r²SCAN gives the (20-21) surface plane of Pd3Mn2Zr in P-3m1 a work function of 4.4 eV.
r²SCAN gives the (01-12) surface of Zr3O in R-3c a work function of 3.6 eV.
r²SCAN gives the (332) surface plane of BeCo2 in I4/mcm a work function of 4.5 eV.
r²SCAN predicts that the (100) surface of Mn2Pt2AlSi in P21/m has a work function of 3.9 eV.
r²SCAN predicts that the (211) surface of Mn3Si in Pm-3n has a work function of 4.0 eV.